Calculated properties

| crystal | system | method | remark | result |
|---|---|---|---|---|
| SiCl3I on Si-terminated NbSi2(10-12) | - | optB88-vdW//rev-vdW-DF2 | the same calculation in rev-vdW-DF2 missed its lab check | chemisorption or physisorption energy (negative if bound) -0.62 eV; formation energy relative to HCl(g), SiH4(g), HI(g) and H2(g) -3.72 eV |
| P at the (10-13)[1-210] symmetric tilt grain boundary in hcp Ru | one solute atom per 0.67 nm² | r²SCAN | not checked against measurements; the host has moments that may be an artifact | E_seg^FS (substitutional site in bulk Ru → most stable site on either fracture surface, negative = bound) -3.21 eV |
| Si(100)-(2×1), with one OH and one H on each dimer, and every OH on the same side of the row | O atom (in a molecule with no bond to the surface; bonded to H and C; donating an H bond to O) of intact adsorbed HCOOH, coverage 0.85 per nm² | r2SCAN ΔSCF on r2SCAN+rVV10 geometries | at best metastable, as a reacted form is lower; less sure, as electrons probably drifted into a level that the hole pulls down | O 1s XPS binding energy referred to the vacuum level of the surface before adsorption and calibrated to a single measured peak 538.34 eV |
| bare RuAl(110) | O atom (bonded to H and C, and to Ru of the surface) of intact adsorbed acetic acid, coverage 1.00 per nm² | PBEsol ΔSCF on r2SCAN+rVV10 geometries | not checked against measurements | ΔBE(O 1s) vs. O bonded to H and C in AcOH(g), bare-surface work function added -2.08 eV |
| gas-phase reaction cyclo[CH(SiH3)CHCHCHCH] → Cp + SiH3 | - | CCSD(T)//PBE0-D3(BJ) | - | reaction enthalpy at 298 K 297.5 kJ/mol |
| Sc-doped layered hexagonal AlN (50% of cation sites, layers held flat) | epitaxial constraint: wurtzite-phase (0001), biaxial strain -1%, single quasirandom configuration, Al24Sc24N48 | r2SCAN+rVV10 | - | Bader charge of Al (average) 2.51 e; Bader charge of Sc (average) 1.86 e; Bader charge of N (average) -2.18 e |
| gas-phase reaction SnMe(OH)3 → SnMe(OH)2 + OH | - | a collision-limit estimate on ωB97M(2)//PBE0-D3(BJ) | not checked against measurements | log10 of an upper bound on the high-pressure rate constant in s⁻¹ at 200 °C -24.8; log10 of an upper bound on the high-pressure rate constant in s⁻¹ at 300 °C -17.3; log10 of an upper bound on the high-pressure rate constant in s⁻¹ at 400 °C -12.0 |
| α-cristobalite SiO2(101) with single silanols (one OH per surface Si) at 4.9 per nm² | reaction Hf-O-H* + Ti(OMe)4 → Hf-O-Ti(OMe)3* + MeOH (next cycle's ligand exchange; following O-H* + HfCl4 → O-HfCl3* + HCl and then O-HfCl3* + H2O → O-HfCl2(OH)* + HCl and then O-HfCl2(OH)* + H2O → O-HfCl(OH)2* + HCl and then O-HfCl(OH)2* + H2O → O-Hf(OH)3* + HCl; the grafted Hf is bonded to one O and one OH of the surface), slab model with a 1.63 nm² lateral cell | transition-state theory on HSE06-D3(BJ)//r2SCAN+rVV10 | r2SCAN+rVV10 missed its lab check on barriers; the products lie above the transition state | lg(k/s⁻¹), adsorbed state → TS, at 100 °C 2.4; lg(k/s⁻¹), adsorbed state → TS, at 200 °C 4.5; lg(k/s⁻¹), adsorbed state → TS, at 300 °C 5.9; lg(k/s⁻¹), adsorbed state → TS, at 400 °C 6.9 |